DFT results

Within r2SCAN+rVV10, a hexagonal Si3N4 (10-10)/Bi2Al4O9 (010) junction is found to have a work of separation of 2.54 J/m2, a d_min (film–substrate) of 1.61 Å and an interface dipole of 2.04 eV.

a ScPd3 (111)/Cr2AlC (0001) junction was studied in r2SCAN+rVV10, where its work of separation equals 4.59 J/m2, its d_min (film–substrate) equals 2.58 Å and its work function of ScPd3 minus that of Cr2AlC equals 0.01 eV.

Within r2SCAN+rVV10, a NbRh3 (100)/TbTe (100) junction is found to have a work of separation of 2.84 J/m2, a d_min (film–substrate) of 2.53 Å and a work function of NbRh3 minus that of TbTe of 1.34 eV.

Rh (001) bonded to Pt2Si (100) was studied in r2SCAN+rVV10 (remark: this method failed its lab check), where its work of separation equals 3.98 J/m2, its effective work of adhesion min(W_sep, 2γ_metal) equals 3.98 J/m2 and its equilibrium contact angle equals 73 degrees.